formula & system & theory & remark & result \\
\hline
gaseous NiCl2(thf) & name: dichloro(tetrahydrofuran)nickel & G0W0@ωB97X-D3(BJ)//ωB97X-D3(BJ) & not checked against measurements & vertical ionization energy from occupied level 19 (counted from the HOMO, degenerate levels as one) 13.6 eV; vertical ionization energy from occupied level 20 (counted from the HOMO, degenerate levels as one) 13.6 eV; vertical ionization energy from occupied level 21 (counted from the HOMO, degenerate levels as one) 14.1 eV; vertical ionization energy from occupied level 22 (counted from the HOMO, degenerate levels as one) 14.2 eV; vertical ionization energy from occupied level 23 (counted from the HOMO, degenerate levels as one) 14.5 eV; vertical ionization energy from occupied level 24 (counted from the HOMO, degenerate levels as one) 15.2 eV \\
gaseous MoPhCl5 & name: pentachloro(phenyl)molybdenum & G0W0@ωB97X-D3(BJ)//ωB97X-D3(BJ) & not checked against measurements & vertical ionization energy from occupied level 19 (counted from the HOMO, degenerate levels as one) 20.0 eV; vertical ionization energy from occupied level 20 (counted from the HOMO, degenerate levels as one) 23.9 eV; vertical ionization energy from occupied level 21 (counted from the HOMO, degenerate levels as one) 24.6 eV; vertical ionization energy from occupied level 22 (counted from the HOMO, degenerate levels as one) 24.9 eV; vertical ionization energy from occupied level 23 (counted from the HOMO, degenerate levels as one) 25.4 eV; vertical ionization energy from occupied level 24 (counted from the HOMO, degenerate levels as one) 26.8 eV \\
gaseous IrCp(C2H4)2 & name: (cyclopentadienyl)bis(ethylene)iridium & G0W0@ωB97X-D3(BJ)//ωB97X-D3(BJ) & not checked against measurements & vertical ionization energy from occupied level 19 (counted from the HOMO, degenerate levels as one) 19.1 eV; vertical ionization energy from occupied level 20 (counted from the HOMO, degenerate levels as one) 23.0 eV; vertical ionization energy from occupied level 21 (counted from the HOMO, degenerate levels as one) 23.7 eV; vertical ionization energy from occupied level 22 (counted from the HOMO, degenerate levels as one) 27.4 eV \\
gaseous Si(OMe)3(StBu) & name: (tert-butanethiolato)trimethoxysilane & G0W0@ωB97X-D3(BJ)//ωB97X-D3(BJ) & - & vertical ionization energy from occupied level 19 (counted from the HOMO, degenerate levels as one) 18.2 eV \\
gaseous CuCl(thf) & name: chloro(tetrahydrofuran)copper & G0W0@ωB97X-D3(BJ)//ωB97X-D3(BJ) & not checked against measurements & vertical ionization energy from occupied level 19 (counted from the HOMO, degenerate levels as one) 25.1 eV; vertical ionization energy from occupied level 20 (counted from the HOMO, degenerate levels as one) 26.1 eV; vertical ionization energy from occupied level 21 (counted from the HOMO, degenerate levels as one) 33.6 eV \\
gaseous W(CO)5(NMe3) & name: pentacarbonyl(trimethylamine)tungsten & G0W0@ωB97X-D3(BJ)//ωB97X-D3(BJ) & not checked against measurements & vertical ionization energy from occupied level 19 (counted from the HOMO, degenerate levels as one) 18.3 eV; vertical ionization energy from occupied level 20 (counted from the HOMO, degenerate levels as one) 18.9 eV; vertical ionization energy from occupied level 21 (counted from the HOMO, degenerate levels as one) 20.9 eV; vertical ionization energy from occupied level 22 (counted from the HOMO, degenerate levels as one) 23.9 eV; vertical ionization energy from occupied level 23 (counted from the HOMO, degenerate levels as one) 29.8 eV; vertical ionization energy from occupied level 24 (counted from the HOMO, degenerate levels as one) 33.1 eV \\
gaseous iPr-fmd & name: the neutral radical of the N,N'-diisopropylformamidinato ligand & G0W0@ωB97X-D3(BJ)//ωB97X-D3(BJ) & not checked against measurements & vertical ionization energy from occupied level 19 (counted from the HOMO, degenerate levels as one) 18.0 eV; vertical ionization energy from occupied level 20 (counted from the HOMO, degenerate levels as one) 19.4 eV; vertical ionization energy from occupied level 21 (counted from the HOMO, degenerate levels as one) 20.3 eV; vertical ionization energy from occupied level 22 (counted from the HOMO, degenerate levels as one) 22.5 eV; vertical ionization energy from occupied level 23 (counted from the HOMO, degenerate levels as one) 23.9 eV; vertical ionization energy from occupied level 24 (counted from the HOMO, degenerate levels as one) 24.9 eV \\
gaseous MoCl3(OiPr) & name: trichloro(isopropoxo)molybdenum & G0W0@ωB97X-D3(BJ)//ωB97X-D3(BJ) & not checked against measurements & vertical ionization energy from occupied level 19 (counted from the HOMO, degenerate levels as one) 16.5 eV; vertical ionization energy from occupied level 20 (counted from the HOMO, degenerate levels as one) 17.2 eV; vertical ionization energy from occupied level 21 (counted from the HOMO, degenerate levels as one) 20.2 eV; vertical ionization energy from occupied level 22 (counted from the HOMO, degenerate levels as one) 23.3 eV; vertical ionization energy from occupied level 23 (counted from the HOMO, degenerate levels as one) 24.5 eV; vertical ionization energy from occupied level 24 (counted from the HOMO, degenerate levels as one) 25.3 eV \\
gaseous ScPhCl2 & name: dichloro(phenyl)scandium & G0W0@ωB97X-D3(BJ)//ωB97X-D3(BJ) & not checked against measurements & vertical ionization energy from occupied level 19 (counted from the HOMO, degenerate levels as one) 26.8 eV; vertical ionization energy from occupied level 20 (counted from the HOMO, degenerate levels as one) 39.5 eV \\
gaseous Bi(NMe2)2 & name: bis(dimethylamido)bismuth & G0W0@ωB97X-D3(BJ)//ωB97X-D3(BJ) & not checked against measurements & vertical ionization energy from occupied level 19 (counted from the HOMO, degenerate levels as one) 20.2 eV; vertical ionization energy from occupied level 20 (counted from the HOMO, degenerate levels as one) 20.4 eV; vertical ionization energy from occupied level 21 (counted from the HOMO, degenerate levels as one) 22.6 eV; vertical ionization energy from occupied level 22 (counted from the HOMO, degenerate levels as one) 27.0 eV \\
gaseous SeO2(OH) & name: hydroxodioxoselenium & G0W0@ωB97X-D3(BJ)//ωB97X-D3(BJ) & not checked against measurements & vertical ionization energy from occupied level 19 (counted from the HOMO, degenerate levels as one) 31.9 eV; vertical ionization energy from occupied level 20 (counted from the HOMO, degenerate levels as one) 34.0 eV \\